| formula | space group | theory | density of states within about 0.4 eV of the Fermi level [states/eV per atom] |
|---|---|---|---|
| hexagonal Y10Ge3Si3 | P-62m, #189 | r²SCAN | 0.531 |